Simulation summary

* K$_{3}$Mg$_{2}$Cl$_{6}$F in #139: r2SCAN+rVV10 electron density-of-states effective mass 0.44 m₀, CB effective density of states at room temperature 7.2e+18 per cm³, splitting between the lowest and second-lowest conduction bands 0.80 eV, valence-band hole effective mass 4.9 m₀, hole density-of-states effective mass 9.4 m₀, effective density of states at the valence band edge at room temperature 7.2e+20 per cm³
* CsScP$_{2}$Se$_{7}$ in #5: r2SCAN+rVV10 electron density-of-states effective mass 0.84 m₀, CB effective density of states at room temperature 1.9e+19 per cm³, splitting between the lowest and second-lowest conduction bands 0.51 eV, valence-band hole effective mass 2.4 m₀, hole density-of-states effective mass 3.4 m₀, effective density of states at the valence band edge at room temperature 1.6e+20 per cm³
* LiSrBS$_{3}$ in #62: r²SCAN electron density-of-states effective mass 1.2 m₀, CB effective density of states at room temperature 3.1e+19 per cm³, splitting between the lowest and second-lowest conduction bands 0.25 eV, valence-band hole effective mass 1.7 m₀, hole density-of-states effective mass 3.7 m₀, effective density of states at the valence band edge at room temperature 1.8e+20 per cm³
* PuCl3 in R-3: r2SCAN+rVV10 electron density-of-states effective mass 23 m₀, CB effective density of states at room temperature 2.8e+21 per cm³, energy offset of the next same-spin conduction band 0.10 eV, hole density-of-states effective mass 31 m₀, effective density of states at the valence band edge at room temperature 4.4e+21 per cm³, separation of the two highest valence bands in the VBM spin channel 0.03 eV
* CuPtPS$_{2}$ in #36: r²SCAN electron density-of-states effective mass 1.2 m₀, CB effective density of states at room temperature 3.5e+19 per cm³, splitting between the lowest and second-lowest conduction bands 0.13 eV, valence-band hole effective mass 0.50 m₀, hole density-of-states effective mass 0.54 m₀, effective density of states at the valence band edge at room temperature 1e+19 per cm³
* PmGdV$_{2}$O$_{8}$ in #119: r²SCAN electron density-of-states effective mass 0.76 m₀, CB effective density of states at room temperature 1.7e+19 per cm³, energy offset of the next same-spin conduction band 0.68 eV, energy offset to the CBM of the other spin channel 0.06 eV, valence-band hole effective mass 4.5 m₀, hole density-of-states effective mass 6.9 m₀
* ordered Cs$_{1.5}$K$_{0.5}$CdSn in #6: r²SCAN electron density-of-states effective mass 0.96 m₀, CB effective density of states at room temperature 2.4e+19 per cm³, splitting between the lowest and second-lowest conduction bands 0.54 eV, valence-band hole effective mass 2.3 m₀, hole density-of-states effective mass 6.0 m₀, effective density of states at the valence band edge at room temperature 3.7e+20 per cm³
* Ba$_{3}$TeO$_{4}$Br$_{2}$ in #38: r2SCAN+rVV10 electron density-of-states effective mass 1.8 m₀, CB effective density of states at room temperature 6.3e+19 per cm³, splitting between the lowest and second-lowest conduction bands 0.80 eV, valence-band hole effective mass 3.4 m₀, hole density-of-states effective mass 4.7 m₀, effective density of states at the valence band edge at room temperature 2.5e+20 per cm³
* Ag$_{2}$MoO$_{5}$ in #15: r²SCAN electron density-of-states effective mass 10 m₀, CB effective density of states at room temperature 8.2e+20 per cm³, energy offset of the next same-spin conduction band 0.01 eV, valence-band hole effective mass 1.2 m₀, hole density-of-states effective mass 2.8 m₀, effective density of states at the valence band edge at room temperature 1.2e+20 per cm³
* PrSI in R-3m: r2SCAN+rVV10 electron density-of-states effective mass 3.6 m₀, CB effective density of states at room temperature 1.7e+20 per cm³, splitting between the lowest and second-lowest conduction bands 0.65 eV, valence-band hole effective mass 0.94 m₀, hole density-of-states effective mass 0.92 m₀, effective density of states at the valence band edge at room temperature 2.2e+19 per cm³
* SnC$_{5}$ONH$_{4}$SCl in #2: r2SCAN+rVV10 electron density-of-states effective mass 6.7 m₀, CB effective density of states at room temperature 4.4e+20 per cm³, splitting between the lowest and second-lowest conduction bands 0.10 eV, valence-band hole effective mass 2.0 m₀, hole density-of-states effective mass 3.1 m₀, effective density of states at the valence band edge at room temperature 1.4e+20 per cm³
* RbLi2CuSe2 in I4/mmm: r2SCAN+rVV10 electron density-of-states effective mass 0.41 m₀, CB effective density of states at room temperature 6.7e+18 per cm³, splitting between the lowest and second-lowest conduction bands 1.26 eV, valence-band hole effective mass 1.1 m₀, hole density-of-states effective mass 2.2 m₀, effective density of states at the valence band edge at room temperature 8.1e+19 per cm³
* Tl$_{6}$MnBr$_{8}$ in #225: r2SCAN+U+rVV10 electron density-of-states effective mass 0.31 m₀, CB effective density of states at room temperature 4.3e+18 per cm³, energy offset of the next same-spin conduction band 0.37 eV, valence-band hole effective mass 0.71 m₀, hole density-of-states effective mass 1.3 m₀, effective density of states at the valence band edge at room temperature 3.7e+19 per cm³
* (NH$_{4}$)$_{2}$OsBr$_{6}$ in #139: r2SCAN+rVV10 electron density-of-states effective mass 5.9 m₀, CB effective density of states at room temperature 3.6e+20 per cm³, energy offset of the next same-spin conduction band 0.00 eV, valence-band hole effective mass 2.0 m₀, hole density-of-states effective mass 3.1 m₀, effective density of states at the valence band edge at room temperature 1.4e+20 per cm³
* RbNp2Br7 in Cmmm: r2SCAN+rVV10 electron density-of-states effective mass 7.0 m₀, CB effective density of states at room temperature 4.6e+20 per cm³, energy offset of the next same-spin conduction band 0.00 eV, energy offset to the CBM of the other spin channel 0.79 eV, valence-band hole effective mass 4.8 m₀, hole density-of-states effective mass 3.1 m₀
* C$_{24}$H$_{32}$Cl$_{4}$N$_{8}$O$_{2}$Pt in #2: r2SCAN+rVV10 electron density-of-states effective mass 17 m₀, CB effective density of states at room temperature 1.7e+21 per cm³, splitting between the lowest and second-lowest conduction bands 0.76 eV, hole density-of-states effective mass 16 m₀, effective density of states at the valence band edge at room temperature 1.6e+21 per cm³, valence-band separation E$_{v1}$ − E$_{v2}$ 0.12 eV